DFT results

N_O defect in a-In-Ga-Zn-O with a cation ratio of In:Ga:Zn = 2:3:1, averaged over sites by DD-PBE0 (remark: a learned potential made the glass; not checked against measurements, and a related check on crystals missed; a single hole may be bound too weakly) => effective correlation energy U -0.24 eV
adsorbate-free W (110) facet, surface W atom (bonded to 10 W, and to C and Co of the adsorbate; level with the adsorbate-free surface's top heavy atom) beside reacted CoCp(CO)2 (split into C6H5CoO (on W) and CO (on W)), coverage = 0.88/nm2 by RPBE ΔSCF on r²SCAN+rVV10 geometries (remark: its lab check passed, but had no case like this; other products may be lower) => core-level W 4f7/2 binding energy (from the Fermi level, calibrated to one measured line) 31.31 eV, core-level W 4f7/2 binding-energy shift (relative to the substrate's own line) -0.09 eV
Si, Mg_Si defect, charge -1, spin 1/2, about C3v symmetry, nucleus: Mg with 4 Si at 2.49 to 2.66 Å, part of the defect, 2.66 Å from the atom with the most spin by DD-PBE0 on HSE06 geometries => quadrupole coupling eQVzz/h of ²⁵Mg 13.3 MHz, net spin on the atom (in its Voronoi cell) 0.102 electrons
gas-phase ion-pair formation e⁻ + IrCp(CO)(SMe2) → Ir(CO)(SMe2)⁺ + Cp⁻ + e⁻ by B2GP-PLYP-D3(BJ)//ωB97X-D3(BJ) (remark: not checked against measurements; a ground state's spin is unsure) => thermochemical threshold energy at 0 K 9.39 eV
single Os vacancy on Si-terminated OsSi(111) (CsCl type), bulk-terminated, minimum-surface-energy termination by RPBE + transition-state theory with r²SCAN vibrations (remark: the same calculation in r2SCAN missed its lab check on pure metals' adatoms; a lower path may exist; this ideal face wouldn't be stable in equilibrium) => log10 of the defect's own diffusion coefficient in cm²/s at 300 °C -26.5, log10 of the surface mass-transport diffusivity δD in cm³/s at 100 °C (stoichiometric crystal) -57.0, log10 of the surface mass-transport diffusivity δD in cm³/s at 300 °C (stoichiometric crystal) -41.2, log10 of the surface mass-transport diffusivity δD in cm³/s at 400 °C (stoichiometric crystal) -36.8
gas-phase reaction Si(NMe2)3(NEtMe) → Si(NMe2)2(NEtMe) + NMe2 by a collision-limit estimate on r²SCAN-D4//PBE0-D3(BJ) (remark: not checked against measurements) => log10 of an upper bound on the high-pressure rate constant in s⁻¹ (200 °C) -20.2, log10 of an upper bound on the high-pressure rate constant in s⁻¹ (300 °C) -13.0, log10 of an upper bound on the high-pressure rate constant in s⁻¹ (400 °C) -8.1
bare monoclinic ZrO2(-111), C atom (in C4F4; bonded to 2 C and F) of reacted hexafluorobutadiene (split into C4F4 (on O and Zr) and 2 × F (on Zr)), coverage 0.75 per nm² by r²SCAN on r²SCAN+rVV10 geometries (remark: other products may be lower) => Bader charge of C (ground state) 0.38 e, Bader charge of C (with the core hole, counting its charge) -0.51 e, adsorbate's gain of Bader electrons with the core hole (which overstates the charge transfer) 0.36
GaN(0001) 2×2 (N adatoms, H-covered), neutral Si atom on Ga's site, 1.05 nm² simulation cell by rev-vdW-DF2//r²SCAN+rVV10 (remark: r2SCAN+rVV10 missed its lab check; the polar slab has an unscreened field) => segregation energy from the fifth atomic layer to the top atomic layer (a covered site) (negative if favourable) -0.29 eV, segregation energy from the fifth atomic layer to the top atomic layer (a site that bears an adatom) (negative if favourable) 0.38 eV, segregation energy from the fifth atomic layer to the third atomic layer (negative if favourable) -0.31 eV
non-crystalline InGaZnO4 carrying 6.9 OH per nm² of surface, surface Ga atom (bonded to 3 O, and to O of the adsorbate; 1.3 Å below the adsorbate-free surface's top heavy atom) beside intact adsorbed hexafluoroacetylacetone (enol), coverage = 0.86/nm2 by PBEsol ΔSCF on r²SCAN+rVV10 geometries (remark: its lab check passed, but had no case like this; one small patch, and a learned potential made the glass; the surface is metastable, as it has a lower form; at best metastable, as a reacted form is lower; a bond of the surface opens) => core-level Ga 2p3/2 binding-energy shift (relative to the substrate's own line) 0.83 eV
single Hf atom on freestanding 1H-WS2 monolayer with two adjacent S column vacancies (four S atoms missing), at its adsorption site by r²SCAN+rVV10 => Bader charge of Hf 1.30 e, Hirshfeld moment of Hf 0.00 μB, net spin moment 0 μB, shortest Hf-S distance 2.60 Å, shortest Hf-W distance 2.63 Å
single Re atom on suspended 1H-MoS2 monolayer with a 21.8° 5-7 tilt grain boundary having Mo-Mo bonds by rev-vdW-DF2 on r²SCAN+rVV10 geometries (remark: the same calculation in r2SCAN+rVV10 missed its lab check; a second code binds it more weakly) => binding energy (at its deepest site, against the free atom, positive if bound) 6.28 eV
an N dangling bond (backed by three Ga) near the interface of Si3N4 on the polar faces of GaN, 1.0 Å into the GaN from interface 2, the N face, (000-1), of GaN against Si3N4, total charge 0, reaction: among the atoms of N• + H2, a step that breaks N-Si and forms N-H and Si-N by r²SCAN+rVV10 (remark: one path at one site in one model; a more direct path may be much lower; not checked against measurements) => energy of the transition state relative to the neutral dangling bond alone and H2 in the gas 0.62 eV
bare (0001) face of ruthenium, Hf(NO3)4 adsorbed on a full inhibitor layer of butanethiol (bound by BuSH → C4H9S* + ½ H2; 5.7 per nm²), less one molecule per cell,, 1.57 nm² periodic slab model by transition-state theory on optB88-vdW//r²SCAN+rVV10 (remark: not checked against measurements; the adsorbed precursor is ionized, so this holds only at about one per cell; with estimated vibrations) => Arrhenius activation energy of molecular desorption (250 °C) 1.19 eV, log10 of the rate constant of molecular desorption in s⁻¹ (150 °C) 3.4, log10 of the rate constant of molecular desorption in s⁻¹ (250 °C) 6.2, log10 of the rate constant of molecular desorption in s⁻¹ (350 °C) 8.0
polar orthorhombic (Pca21) ZrO2 with Nb on 6.25% of the cation sites and N on 3.12% of the anion sites, unstressed, one Zr30Nb2O62N2 special quasi-random structure, single-domain, long axis labelled 1, positive 3 along the polarization relative to the fluorite parent phase by DFT (LDA) (remark: not checked against measurements) => piezoelectric constant e33 -1.73 C/m², piezoelectric constant e31 -1.44 C/m², piezoelectric constant e32 -1.86 C/m², piezoelectric constant e15 -0.26 C/m², piezoelectric constant e24 0.85 C/m²
gas-phase reaction GaBr3 + H2O → GaBr2(OH) + HBr by CCSD(T)//PBE0-D3(BJ) (remark: not checked against measurements) => reaction enthalpy at 298 K 60.1 kJ/mol
ZrO2 in the polar orthorhombic Pca2_1 structure with Ga replacing 3.12% and Sc replacing 3.12% of the cations, charge-balanced by vacancies on 1.56% of the O sites, unstressed, one Zr30GaScO63 special quasi-random structure, single-domain, long axis labelled 1, positive 3 along the polarization relative to the fluorite parent phase by DFT-PBEsol (remark: not checked against measurements) => piezoelectric constant e33 -1.30 C/m², piezoelectric constant e31 -1.29 C/m², piezoelectric constant e32 -1.65 C/m², piezoelectric constant e15 -0.21 C/m², piezoelectric constant e24 0.79 C/m²